First-principles data

- Cu1 Hf1 Nb1 Ti1 (P4mm), on the lattice of HfTiNbAu: HSEsol near-Fermi-level density of states (DOS, window half-width ≈ 0.2 eV) 0.878 states/eV per atom, ⟨v$_{F}$⟩ 4.061 10⁵ m/s
- Co2 Cu1 Nb3 (P$\bar{3}$m1): WC near-Fermi-level density of states (DOS, window half-width ≈ 0.2 eV) 0.860 states/eV per atom
- CoNiB2 (Amm2): PBEsol+SOC near-Fermi-level density of states (DOS, window half-width ≈ 0.2 eV) 0.516 states/eV per atom
- Au2Ag2SnSb (I4mm), on the lattice of Au2Cu2SnSb: SOGGA11 near-Fermi-level density of states (DOS, window half-width ≈ 0.2 eV) 0.312 states/eV per atom
- ordered YHfGe$_{0.5}$Si$_{0.5}$ (P4mm), on the lattice of Y2Ti2GeSi: SCAN near-Fermi-level density of states (DOS, window half-width ≈ 0.2 eV) 0.758 states/eV per atom
- Co1 O2 Pt1 (R$\bar{3}$m), +1.5% shear strain between [1-100] and [11-20]: rev-vdW-DF2 near-Fermi-level density of states (DOS, window half-width ≈ 0.2 eV) 0.200 states/eV per atom, ⟨v$_{F}$⟩ 5.723 10⁵ m/s, ΔE vs. the undeformed cell 0.744 meV/atom, shear stress σ$_{s}$ 1.545 GPa
- Mo1 Ta2 Ti1 (Fm$\bar{3}$m), on the lattice of TiV2Mo: WC near-Fermi-level density of states (DOS, window half-width ≈ 0.2 eV) 1.178 states/eV per atom, ⟨v$_{F}$⟩ 5.556 10⁵ m/s
- ordered Ti$_{0.75}$Hf$_{0.25}$ (Amm2): OFR2 near-Fermi-level density of states (DOS, window half-width ≈ 0.2 eV) 0.962 states/eV per atom, ⟨v$_{F}$⟩ 2.737 10⁵ m/s
- AgCu2AsTe4 (I-42m): MS0 near-Fermi-level density of states (DOS, window half-width ≈ 0.2 eV) 0.222 states/eV per atom
- Heusler TiPd$_{2}$Sn: vdW-DF3-opt2 near-Fermi-level density of states (DOS, window half-width ≈ 0.2 eV) 0.613 states/eV per atom, ⟨v$_{F}$⟩ 3.479 10⁵ m/s
- Pd2Cu (I4/mmm), on the lattice of Au2Cu: DFT-HSE06 near-Fermi-level density of states (DOS, window half-width ≈ 0.2 eV) 0.656 states/eV per atom, ⟨v$_{F}$⟩ 4.409 10⁵ m/s
- ordered Ge$_{0.5}$Si$_{1.5}$C$_{3}$ (Cm), at 5 GPa: GFN1-xTB (tight binding) (remark: doubtful: it relaxed to a cell whose proportions differ from the given one's by over 8%) near-Fermi-level density of states (DOS, window half-width ≈ 0.2 eV) 0.370 states/eV per atom
- Ca1 Ga1 Si1 Y1 (Amm2): DFT-r2SCAN near-Fermi-level density of states (DOS, window half-width ≈ 0.2 eV) 0.559 states/eV per atom, direction-averaged Drude plasma frequency 2.493 eV, ρ × λ (directional average) 25.57 10⁻¹⁶ Ω m²
- ordered PtSSe$_{0.5}$Te$_{0.5}$ (Pm), +2.25% shear strain between [010] and [100]: DFT (LDA) near-Fermi-level density of states (DOS, window half-width ≈ 0.2 eV) 0.250 states/eV per atom
- infinite-layer SrCuO$_{2}$, +3.6% uniaxial strain along [110]: DFT-PBEsol near-Fermi-level density of states (DOS, window half-width ≈ 0.2 eV) 0.186 states/eV per atom, ⟨v$_{F}$⟩ 6.543 10⁵ m/s, direction-averaged Drude plasma frequency 4.055 eV, ρ × λ (directional average) 20.26 10⁻¹⁶ Ω m², ΔE vs. the undeformed cell 12.90 meV/atom, uniaxial stress (+ tensile, − compressive) 8.845 GPa
- Al1 Pt1 Ru1 Zn1 (F$\bar{4}$3m): revTPSS near-Fermi-level density of states (DOS, window half-width ≈ 0.2 eV) 0.288 states/eV per atom, ⟨v$_{F}$⟩ 7.926 10⁵ m/s
- Bi1 Ge1 In1 (Cm): DFT (LDA) near-Fermi-level density of states (DOS, window half-width ≈ 0.2 eV) 0.526 states/eV per atom, ⟨v$_{F}$⟩ 10.29 10⁵ m/s
- Ta1 V4 (R$\bar{3}$m): WC near-Fermi-level density of states (DOS, window half-width ≈ 0.2 eV) 1.684 states/eV per atom
- ordered Nb$_{0.5}$Ta$_{0.5}$S$_{1.5}$Te$_{0.5}$ (P3m1): MS-B86bl near-Fermi-level density of states (DOS, window half-width ≈ 0.2 eV) 0.955 states/eV per atom
- MgNiO2 (I41/amd), -1% biaxial strain in the (001) plane: AM05+SOC (remark: not the ground state) near-Fermi-level density of states (DOS, window half-width ≈ 0.2 eV) 0.418 states/eV per atom, max. atomic spin moment m$_{s}$ 1.088 μ_B, largest magnitude of the atomic orbital moment μ$_{L}$ 0.092 μ_B
- Co1 Ir1 Mo1 W1 (Pmmm), +2.4% biaxial strain in the (001) plane, other dimensions held: DFT-HSE06 near-Fermi-level density of states (DOS, window half-width ≈ 0.2 eV) 0.384 states/eV per atom, ⟨v$_{F}$⟩ 7.787 10⁵ m/s, ΔE vs. the undeformed cell 34.76 meV/atom, average in-plane normal stress (+ tensile, − compressive) 16.28 GPa
- YbRu2P2 (I4/mmm): WC near-Fermi-level density of states (DOS, window half-width ≈ 0.2 eV) 0.766 states/eV per atom
- Cu2 Ni2 Ti1 (I4/mmm): r2SCAN+rVV10 near-Fermi-level density of states (DOS, window half-width ≈ 0.2 eV) 0.784 states/eV per atom, spin polarization around the Fermi energy 24.30 %, max. atomic spin moment m$_{s}$ 0.251 μ_B
- Mg1 Nb1 Ni2 (P4/mmm): vdW-DF-cx near-Fermi-level density of states (DOS, window half-width ≈ 0.2 eV) 0.787 states/eV per atom, ⟨v$_{F}$⟩ 3.065 10⁵ m/s
- Ag3 P1 Se4 (P$\bar{4}$3m): MS2 near-Fermi-level density of states (DOS, window half-width ≈ 0.2 eV) 0.124 states/eV per atom
- Al1 Ir2 V1 Y1 (I$\bar{4}$m2): AM05 near-Fermi-level density of states (DOS, window half-width ≈ 0.2 eV) 1.112 states/eV per atom
- ordered Sn$_{0.125}$Si$_{0.875}$ (P3m1), +1.2% biaxial strain in the (0001) plane: DFT (LDA) near-Fermi-level density of states (DOS, window half-width ≈ 0.2 eV) 0.105 states/eV per atom, ΔE vs. the undeformed cell 3.569 meV/atom, average in-plane normal stress (+ tensile, − compressive) 2.259 GPa
- As1 Ba1 Ni1 (P$\bar{6}$m2): rSCAN near-Fermi-level density of states (DOS, window half-width ≈ 0.2 eV) 0.890 states/eV per atom, ⟨v$_{F}$⟩ 3.136 10⁵ m/s
- Co1 Cu2 Pd2 (P3m1), at 16 GPa: mBEEF near-Fermi-level density of states (DOS, window half-width ≈ 0.2 eV) 0.636 states/eV per atom, spin polarization around the Fermi energy -62.29 %, max. atomic spin moment m$_{s}$ 2.042 μ_B
- As4 B1 In4 Sb1 (R3m): DFT-r2SCAN near-Fermi-level density of states (DOS, window half-width ≈ 0.2 eV) 0.027 states/eV per atom
- Ga1 Pt1 Ta1 (P6$_{3}$/mmc): r2SCAN+rVV10 near-Fermi-level density of states (DOS, window half-width ≈ 0.2 eV) 0.635 states/eV per atom
- Al3 As3 Bi2 In2 (R3m), on the lattice of In2Al3As3Sb2: MN15-L near-Fermi-level density of states (DOS, window half-width ≈ 0.2 eV) 0.127 states/eV per atom